Compound  Space group  System  Functional  Remark  Result
abstraction SiHCl3(g) + OH(g) → SiCl3(g) + H2O(g)  -  -  ωB97X-D3(BJ)  -  O-H distance (new bond, second product) 0.96 angstrom; O–H Mayer bond order in the second product (new bond) 1.00; O Hirshfeld charge (product 2) -0.33 e
c-silicon  -  iridium on a lattice site, charge 0, spin 1/2, about C3v symmetry, nucleus: Si with 4 Si at 2.35 to 2.36 Å, 7.62 Å from the atom with the most spin, mean of 3 alike  PBEsol on HSE06 geometries  -  Voronoi atomic spin population ρ 0.009 electrons
interstitial Na in amorphous Ta4N5  -  largest interstitial voids as initial sites, relaxed, arithmetic mean over sites  RPBE on r2SCAN geometries  the same calculation in r2SCAN missed its lab check; a learned potential made the glass; the glass settled further at some sites; single hops understate the barrier to diffusion  single-hop diffusion barrier, easiest hop 1.87 eV; solution energy at the transition state of the lowest-barrier hop (bulk Na reference) 2.27 eV
reaction Cu(hfac)(vtms)* → Cu(CF3C(O)CC(CF3)O)(vtms)* + H* on Al-terminated θ-CuAl2(001) precovered with 5.5 CH3 per nm²  -  1.83 nm² cell, hfac: hexafluoroacetylacetonate, vtms: vinyltrimethylsilane, SiC5H12  harmonic transition-state theory on r2SCAN+rVV10//rev-vdW-DF2  the same calculation in rev-vdW-DF2 missed its lab check on clean surfaces' barriers; the surface itself rearranges; the layer rearranges into a higher form than its reference, and a lower one may exist; it may split as it lands; may be too fast, as any rise to the separated fragments isn't counted  log10 of the rate constant of the forward reaction in s⁻¹ at 200 °C -5.4; log10 of the rate constant of the forward reaction in s⁻¹ at 300 °C -2.1; log10 of the rate constant of the forward reaction in s⁻¹ at 400 °C 0.3
isolated neutral S–Hg atom pair  -  lowest electronic state found, relative to the separated-atom limit  scalar-relativistic Hartree-Fock  not checked against measurements  pair interaction energy at an interatomic distance of 2.2 Å 0.592 eV; pair interaction energy at an interatomic distance of 2.4 Å 0.164 eV
a-In–Ga–Zn–O with cation ratio In:Ga:Zn = 10:1:1  -  O atom (bonded to 3 In and 1 Ga; 3.63 Å from the defect) at interstitial H (charge -1; as a hydroxyl; nearest metals Zn at 2.3 Å, Ga at 2.4 Å, In at 2.6 Å, In at 2.6 Å and In at 2.9 Å)  r2SCAN meta-GGA  such values missed their lab check; a learned potential made the glass; it may ionize in a larger cell; metals trap two of the electrons, and in HSE06 such forms are almost never as stable as charge +1; includes a lasting rearrangement of the glass; the sign means little, as η is near 1  nuclear quadrupole coupling constant C_Q of ¹⁷O 1.68 MHz; asymmetry parameter η of the electric field gradient tensor 0.92
CH3/ScSi(010) (Sc/Si-terminated, axis convention c < a < b)  -  -  optB88-vdW//rev-vdW-DF2  the same calculation in rev-vdW-DF2 missed its lab check; the program warned about an electronic state  adsorption energy E_ads (negative = bound) -2.34 eV; ΔE_form (ref. CH4(g) and H2(g)) 0.08 eV
CHCHCHC adsorbed on N-precovered Ru(0001) with 3.9 N atoms per nm²  -  1.02 nm² surface supercell  RPBE//rev-vdW-DF2  the same calculation in rev-vdW-DF2 missed its lab check on clean surfaces; the layer rearranges into a higher form than its reference, and a lower one may exist; the search may have missed a lower arrangement of the layer  ΔE_form (ref. CH4(g) and H2(g)) 5.52 eV; adsorption energy difference from the bare surface (positive if weaker) 0.95 eV
InGaZnO4  P2/m  Li on Zn's site next to interstitial H, Ga and Zn ordered in rows, charge +1, spin 1/2, about C1 symmetry, nucleus: O with 2 Ga at 1.97 to 1.98 Å and 1 Li at 2.01 Å, with the most spin  PBEsol on HSE06 geometries  -  isotropic ¹⁷O HFCC -18.6 MHz; ¹⁷O dipolar hyperfine coupling T (A∥ = a_iso + 2T) -62.2 MHz; oxygen-17 quadrupole coupling constant (QCC) -3.54 MHz; Voronoi atomic spin population ρ 0.414 electrons
Ag (silver)  Fm-3m  unsupported (111) film with a thickness of 4.03 nm, made, 17 ML, T = 300 K, I ∥ [10-1]  PBEsol + non-self-consistent spin-orbit coupling on rescaled r2SCAN geometries  not checked against measurements  conductance per unit width in the ballistic limit (Fermi energy shifted by -0.2 eV) 45.6 G₀/nm; conductance per unit width in the ballistic limit (Fermi energy shifted by -0.1 eV) 46.3 G₀/nm; conductance per unit width in the ballistic limit (Fermi energy shifted by +0.1 eV) 47.0 G₀/nm; conductance per unit width in the ballistic limit (Fermi energy shifted by +0.2 eV) 47.3 G₀/nm
Si40O40N18C10H14 model of amorphous SiOCN with 11 at.% hydrogen  -  one NH3 molecule, single-cell bottleneck in a ring containing 7 silicon, 2 nitrogen and 5 oxygen atoms, center-to-nearest-atom distance 1.31 Å in the pristine glass, closest approach 1.53 Å between H and O  rev-vdW-DF2 on r2SCAN+rVV10 geometries  not checked against measurements; the glass is a bond-switching model  permeation activation energy EP (maximum along the most favorable pathway through the glass, measured from the free gas) 1.05 eV; diffusion barrier (highest point on the lowest-barrier path through the glass, relative to the lowest-energy site) 1.82 eV
aqueous cleavage of the Si-O bond of SiH-O at a corner of the cage Si4O6, whose other corners bear H (a cluster model of hydrogen silsesquioxane) by OH⁻  -  3 extra explicit H2O, [etchant] = 1 M, associative pathway  PBE0-D3(BJ)/SMD//B3LYP-D4  this method missed its lab check; no saddle was found, so a constrained structure stands in for it  relative Gibbs energy of TS1 (Si-O formation, 25 °C, separated reactants taken as zero) 44.9 kJ/mol
gas-phase dissociative ionization e⁻ + nacnac → CH3NC(CH3)CHC(CH3)N + CH3⁺ + 2 e⁻  -  parent molecule: the neutral radical of the N,N'-dimethyl-2,4-pentanediiminato ligand  r2SCAN-D4//ωB97X-D3(BJ)  not checked against measurements  0 K thermochemical limit for the reaction 12.88 eV
H interstitial in 2:1:1 (In:Ga:Zn) amorphous In-Ga-Zn oxide  -  mean across samples  HISS  a learned potential made the glass; the activation energy is too high, to judge by measurements  macroscopic migration barrier, highest saddle on the easiest long-range path minus deepest-site energy, q = +1 1.47 eV
gas-phase reaction MoO2Cl2(NCMe) → MoO2Cl2 + MeCN  -  NCMe: acetonitrile  a collision-limit estimate on PBE0-D3(BJ)  not checked against measurements; at the collision or kT/h limit  upper-limit estimate of log10(k∞ / s⁻¹) at T = 200 °C 13.0
2H-tungsten disulfide  -  lithium interstitial  DD-RSH-CAM  -  d_min(Li–S), q = +1 2.43 angstrom
the gas-phase dissociative ionization e⁻ + CF3CH2OCF2CHF2 → CHF2CFOCH2CF3⁺ + F + 2 e⁻  -  parent molecule: 1,1,2,2-tetrafluoroethyl 2,2,2-trifluoroethyl ether  B2GP-PLYP-D3(BJ)//ωB97X-D3(BJ)  this method's mean absolute error is over its lab check's limit  0 K thermochemical limit for the reaction 12.70 eV
one K atom on free-standing monolayer 1H-NbS2 with two S vacancies, one in each face and as close as they can be  -  where it lands  rev-vdW-DF2  the same calculation in r2SCAN+rVV10 missed its lab check  out-of-plane distance from the centre plane of the sheet 3.34 angstrom
displacement of 4 H2O from [Hg(H2O)6]²⁺(aq) by C6H4N3⁻(aq) to form [Hg(C6H5N3)(OH)(H2O)]⁺(aq)  -  ligand, in any protonation state: benzotriazole  PBE0-D3(BJ)/SMD//B3LYP-D4 with 12 explicit outer waters  the same calculation in ωB97M-V/SMD missed its lab check; the method's mean absolute error on like measurements is 2.2 log units  log10 K_assoc at T = 25 °C 10.7
V_O in a-In-Ga-Zn-O (In:Ga:Zn = 3:1:1)  -  168-atom model no. 6  DD-PBE0  a learned potential made the glass; not checked against measurements  macroscopic migration barrier, highest saddle on the easiest long-range path minus deepest-site energy, q = +2 1.80 eV
CHNCC on the mixed aluminum/cobalt-terminated CoAl (110) surface  -  -  r2SCAN+rVV10//rev-vdW-DF2  the same calculation in rev-vdW-DF2 missed its lab check; the slab's lower magnetic state isn't used  formation energy relative to CH4(g), NH3(g) and H2(g) 5.51 eV
O vacancy with 2 of its neighboring O swapped for 2 N, near the a-HfO2/a-In2O3 interface  -  within non-crystalline HfO2, 5.4 Å from interface no. 1  TASK  one site in one model; shallow levels aren't counted; a nearby site is lower; a lower state of another sort isn't counted; the defect moves or rebonds away from this site; includes a wider rearrangement of the stack  stable charge state q at EF = EV (amorphous In2O3) 4 e; defect charge state with the Fermi level at the conduction band edge of amorphous In2O3 2 e
a free-standing (111) film of 8 cation layers cut from polar orthorhombic (Pca21) HfO2  -  polar axis c, bare  one-shot HSE06 on r2SCAN+rVV10 orbitals and geometries  not checked against measurements; the k-mesh can miss a band edge  depth of the bulk conduction band minimum below the vacuum level of the positive polar face 0.10 eV; bulk-based EA of the negatively polarized surface 3.77 eV
[Co(C2O4)2(H2O)2]²⁻ anion in water  -  octahedral, quartet, ligand bound by 4 carboxyl O; ligand, in any protonation state: oxalate  B3LYP-D4/C-PCM with no outer waters  -  highest harmonic frequency 3831 cm⁻¹